DFT results

crystal & symmetry & system & theory & work function [eV] \\
\hline
(1 0 0)-oriented CaCu$_{4}$P$_{3}$ surface & P4/mmm & CaCu$_{2}$P-terminated, with Cu$_{2}$P$_{2}$ beneath & r2SCAN meta-GGA & 3.49 \\
Cu3Si & I4/mmm & (101) surface, ending in half a plane of Cu over Si, Cu and Cu & r2SCAN meta-GGA & 4.66 \\